Calculated properties

At the DFT (r2SCAN) level, monoclinic Co₄Al₂Si₃Ge in No. 8 shows an average distance from Si to its 11 nearest neighbors of 2.558 angstrom and an average distance from Ge to its 11 nearest neighbors of 2.587 angstrom.
According to DFT (r2SCAN), monoclinic Co₄Ge₆SnSi in No. 8 has an average distance from Si to its 11 nearest neighbors of 2.702 angstrom and an average distance from Sn to its 11 nearest neighbors of 2.787 angstrom.